Computed values

Q: What does r2SCAN give for an In atom (bonded to 5 O; to 6 O without the defect; 3.51 Å from the defect) at an O vacancy holding two H (charge 0; as two H on metals; the missing O was bonded to 1 In, 1 Ga and 1 Zn; nearest metals Zn at 1.9 Å, Ga at 1.9 Å, In at 2.3 Å, Zn at 3.4 Å and Zn at 3.5 Å) in amorphous indium gallium zinc oxide with an atomic ratio of In:Ga:Zn = 5:1:6 (remark: such values missed their lab check, which had only other elements; a learned potential made the glass; the sign means little, as η is near 1)?
A: The quadrupole coupling C_Q of ¹¹⁵In is 205 MHz and the field-gradient asymmetry η is 0.97.